Calculated properties

| Formula | Space group | Functional | Remark | Energy of mixing from BiSe2 and BiS2 in the C2/m structure [meV/atom] |
|---|---|---|---|---|
| monoclinic Bi4Se3S5 | Cm, no. 8 | HSE06+D3 | - | 10.28 |
| monoclinic Bi4Se7S | Cm, no. 8 | HSE06+D3 | - | 2.484 |
| monoclinic Bi2SeS3 | Cm, no. 8 | rMS-RPBEl | doubtful: it includes the strain energy of another functional's geometry | 4.761 |